Simulation summary

Task: estimate the r2SCAN+U result for rutile-type CoF₂ (temperature: 600 K).
Answer: frequency below which heat is carried in 100 nm grains (50%) 103 cm-1 and frequency below which heat is carried in 100 nm grains (90%) 246 cm-1

Q: What does r2SCAN+rVV10 give for orthorhombic UP₂S₇ (space group Fddd) (temperature: 300 K)?
A: The frequency below which heat is carried in 100 nm grains (50%) is 31 cm-1 and the frequency below which heat is carried in 100 nm grains (90%) is 79 cm-1.